Q: What does OFR2 give for a vanadium substitutional on titanium in perovskite AlTi3C (1 in 24)?
A: The electronic DOS in a window of about ±0.4 eV centered on the Fermi energy is 0.721 states/eV per atom.

Task: estimate the rMS-RPBEl result for a bismuth substitutional on hafnium (4-fold site) in Hf3Ge2 (space group P4/mbm) (1 in 18).
Answer: electronic DOS in a window of about ±0.4 eV centered on the Fermi energy 0.575 states/eV per atom

Q: What does r2SCAN-L give for a bismuth substitutional on zirconium (site 2 of 2) in GaZr4N2S (space group P-6m2) (1 in 16)?
A: The electronic DOS in a window of about ±0.4 eV centered on the Fermi energy is 0.393 states/eV per atom.

Task: estimate the HSE12s+SOC result for Ta4Nb3 (space group P6/mmm).
Answer: electronic DOS in a window of about ±0.4 eV centered on the Fermi energy 0.727 states/eV per atom

Task: estimate the HSE06 result for a neutral La-on-Y antisite in LaYGaAl (space group F-43m) (32-atom cell).
Answer: electronic DOS in a window of about ±0.4 eV centered on the Fermi energy 0.339 states/eV per atom

Task: estimate the r2SCAN result for a hafnium substitutional on niobium (site 3 of 3) in VNb5 (space group C2/m) (1 in 20).
Answer: electronic DOS in a window of about ±0.4 eV centered on the Fermi energy 1.376 states/eV per atom

Q: What does PBEsol give for a hafnium substitutional on zirconium (8-fold site) in Zr3Co2Si4 (space group C2/m) (16.7% Hf)?
A: The electronic DOS in a window of about ±0.4 eV centered on the Fermi energy is 0.603 states/eV per atom.

Task: estimate the PBEsol result for Zr4Nb2C3N3 (space group C2/m).
Answer: electronic DOS in a window of about ±0.4 eV centered on the Fermi energy 0.266 states/eV per atom